WC run on In8AsPSb6 (space group Imm2, no. 44) finished: In4AsSb3–In4PSb3 mixing energy (Amm2 endmembers as reference) = 0.148 meV per atom
DFT (PBE) run on chalcopyrite zinc silicon phosphide, neutral antisite Zn on the P sublattice, 32-atom cell (remark: doubtful) finished: cell spin magnetic moment = 0.101 μB, highest spin moment of any atom = 0.006 μB
revPBE run on ilmenite cadmium titanium oxide(10-11) surface (space group R-3, no. 148), 13.0 Å film finished: conduction band minimum below the vacuum level = 2.87 eV
DFT (PBEsol) run on TaNbCP(11-20) surface (space group P-6m2, no. 187), 4.0 Å film (remark: doubtful: the cells may differ in a second way, such as a distortion that only some of them made, so their differences needn't come from the stated change) finished: surface energy per unit area = 0.86 J/m^2
DFT-LDA run on Ti3CN2 (space group P-3m1, no. 164), neutral B interstitial, 24-atom cell finished: density of states N(E) averaged over approximately E_F ± 0.4 eV = 0.334 states/eV per atom
DFT (PBEsol) run on PtNiGeSi(100) surface (space group Pmn21, no. 31), 5.3 Å film finished: ⟨d_NN⟩ = 2.329 Å, z_max − z_min of the slab's atomic positions = 3.533 Å, minimum distance between any two atoms = 2.280 Å
SCAN run on CdBe4S3Se2 (space group Cm, no. 8), neutral Be vacancy (site 2 of 4), 30-atom cell (remark: doubtful: the moment doesn't fit the electron count, so bands are partly filled on this k-mesh) finished: cell spin magnetic moment = 1.755 μB, highest spin moment of any atom = 0.309 μB
r2SCAN meta-GGA run on δ′-NbN (space group P63/mmc), (10-10) surface, 7.7 Å film finished: surface energy per unit area = 2.39 J/m^2
DFT (PBEsol) run on PtIn2(111) surface (space group Fm-3m, no. 225), 7.3 Å film finished: surface energy per unit area = 0.89 J/m^2
DFT (PBEsol) run on Hf3ZrCN (space group Amm2, no. 38) finished: Debye temperature (elastic) = 402.1 K
rev-vdW-DF2 run on FeB-type hafnium monosilicide (space group Pnma, no. 62) finished: density of states N(E) averaged over approximately E_F ± 0.2 eV = 0.215 states/eV per atom
DFT (PBEsol) run on MnNbP2 (space group P-3m1, no. 164) finished: lattice constant a = 3.263 Å, unit-cell edge length c = 6.020 Å, volumetric mass density = 6.277 g/cm3, ⟨d_NN⟩ = 2.361 Å, minimum distance between any two atoms = 2.307 Å
DFT (PBE) run on barium tungstate(110) surface (space group I41/amd, no. 141), 5.7 Å film finished: theoretical lowest direct bandgap = 4.614 eV
DFT (PBE) run on MnSiO4 (space group Cmmm, no. 65), Fe on the Mn site, 1 in 6 finished: lattice constant a = 6.156 Å, cell parameter along the b axis = 6.167 Å, unit-cell edge length c = 2.759 Å, ⟨d_NN⟩ (dopant site, 6-fold coordination) = 1.885 Å, relative variation of the volume per atom = -0.287 %
DFT (PBE) run on Ga3PAsSb (space group P3m1, no. 156) (remark: without LO-TO splitting) finished: highest optical phonon frequency at Γ = 319 cm⁻¹
DFT (PBEsol) run on BiSb3Se4Te2, neutral Sb vacancy (site 3 of 3) in a sheet, 20-atom cell (remark: doubtful) finished: cell spin magnetic moment = 0.309 μB, highest spin moment of any atom = 0.023 μB
DFT (PBEsol) run on Ga2NAs(11-20) surface (space group R3m, no. 160), 3.6 Å film finished: ⟨d_NN⟩ = 1.993 Å, z_max − z_min of the slab's atomic positions = 2.848 Å, minimum distance between any two atoms = 1.855 Å
r2SCAN meta-GGA run on CdZn5O6 (space group P3m1) finished: E_form = -1.53 eV per atom
r2SCAN meta-GGA run on Mn2SeSO8 (space group Amm2, no. 38) finished: average electron effective mass = 0.54 m0
DFT-LDA run on CuSi2P3 (space group P3m1), (11-20) surface, 5.6 Å film (remark: doubtful: it includes the strain energy of another functional's geometry) finished: surface energy per unit area = 0.78 J/m^2
PBE+D3(BJ) run on BiSbN2F2 (space group C2/c, no. 15), neutral Sb vacancy, 24-atom cell finished: average displacement of first-nearest-neighbor atoms away from the defect site = 0.345 Å, maximum displacement of a host atom from its unrelaxed position = 0.846 Å
revTPSS run on HfZr3O8 (space group I-42m), neutral F interstitial, 24-atom cell, from the pure elements (remark: doubtful: it includes the strain energy of another functional's geometry) finished: ΔE_f = 0.38 eV
DFT (PBEsol) run on cadmium antimonide(010) surface (space group Pbca, no. 61), 4.1 Å film finished: VBM depth below vacuum = 4.52 eV
DFT (PBE) run on Sn4C3Ge (space group P3m1, no. 156) finished: lattice constant a = 3.738 Å, unit-cell edge length c = 12.75 Å, volumetric mass density = 6.279 g/cm3, ⟨d_NN⟩ = 2.267 Å, minimum distance between any two atoms = 2.212 Å